Simulation summary

## cubic Na3SbSe4, 121Sb Mössbauer resonance
r²SCAN+rVV10 results
Sb Mössbauer shift δ (w.r.t. InSb): 1.49 mm/s
Sb Mössbauer quadrupole coupling constant e²qQ: 0.00 mm/s

## CaY3Co in Pm-3m
r2SCAN results
E_form: 0.03 eV atom⁻¹

## TaCoIrPt in Pmmm
r2SCAN results
remark: metallic, and in good metals electrons carry most of the heat
K/G: 1.82
longitudinal wave velocity: 5.12 km s⁻¹
S-wave velocity V_S: 2.89 km s⁻¹
Debye velocity: 3.21 km s⁻¹
θ_Debye: 394 K
minimum lattice thermal conductivity: 1.0 W/(m K)

## BaLaMnSe4 in Cmcm
r²SCAN+rVV10 results
magnetic moment on the manganese atom: 3.73 μ_B

## Ti2Rh3Ga in P-3m1
r2SCAN results
ρλ figure of merit along the worst transport axis: 20.5 ×10⁻¹⁶ Ω m²

## NaPdPu2S4 in Cmcm
r2SCAN results
magnetic moment on the palladium atom: -0.32 μ_B
magnetic moment on the plutonium atom: 4.56 μ_B

## Zn3(AsO4)2 in P21/c
r2SCAN results
n(Zn 3d) per atom summed over filled states: 9.9
centroid of the occupied Zn 3d PDOS (E_VBM = 0): -4.09 eV
n(As 4s) per atom summed over filled states: 0.5
centroid of the occupied As 4s PDOS (E_VBM = 0): -8.91 eV
n(As 4p) per atom summed over filled states: 1.2
centroid of the occupied As 4p PDOS (E_VBM = 0): -4.96 eV

## ThOsH6 in R-3m
r2SCAN results
energy separation ΔE to the next valence band: 0.29 eV

## Cs2OsO2Cl4 in I4/mmm
r²SCAN+rVV10 results
n(Cl 3p) per atom summed over filled states: 5.5
centroid of the occupied Cl 3p PDOS (E_VBM = 0): -2.34 eV

## Zr2RhPt in Amm2
r2SCAN results
C44: 24.0 GPa
C55: 56.3 GPa
C66: 75.5 GPa

## Sn2P2O7 in P-1
r²SCAN+rVV10 results
energy separation ΔE to the next valence band: 0.19 eV

## GdTa3O9 in P21/m
r2SCAN results
C11: 260 GPa
C12: 53.7 GPa
C13: 122 GPa
C22: 392 GPa
C23: 34.0 GPa
C33: 261 GPa

## Sc5Cu in C2/m
r2SCAN results
E_form: -0.03 eV atom⁻¹

## ScZr2In in P4/mmm
r2SCAN results
ρλ figure of merit along the worst transport axis: 22.8 ×10⁻¹⁶ Ω m²

## Zr4Fe3Ru in P4/mmm
r2SCAN results
DOS(E_F): 0.31 per eV per atom

## K2Mn3Br2Cl6 in R-3m
r²SCAN+U+rVV10 results
E_form: -1.75 eV atom⁻¹

## Mg3Ru2CuSn3 in P-62m
r2SCAN results
interband contribution to ε_2 at 3 eV: 17
interband contribution to ε_2 at 5 eV: 12

## Bi14O20(SO4) in Cm
r2SCAN results
m_e*: 0.80 m0

## C14H8N6O2 in P2_1/c
r²SCAN+rVV10 shifted to the HSE06 gap results
RI (long-wavelength limit): 1.98
high-frequency dielectric constant: 3.94
n(589 nm): 2.16
double refraction at long wavelengths: 0.167
birefringence (λ = 589 nm): 0.188
E_onset (direct absorption, α = 1/μm): 2.61 eV

## Ca2Pt4Si3Sb in P-4m2
r2SCAN results
reflectivity (450 nm): 52 %
reflectivity (550 nm): 55 %
reflectivity (633 nm): 66 %
reflectivity (650 nm): 66 %

## K2CoO2 in P2_1/c
r²SCAN+U results
energy separation to the next valence band of the same spin: 0.00 eV

## C14H10Li2O6 in P2_1/c
r²SCAN+rVV10 results
E_form: -0.56 eV atom⁻¹

## LiMnF4 in I4_1md
r²SCAN+U results
electron eff. mass (ab plane): 28 m0
electron effective mass along c: 4.2 m0

## LiAuBr2 in R-3m
r²SCAN+rVV10 results
m_e*: 0.42 m0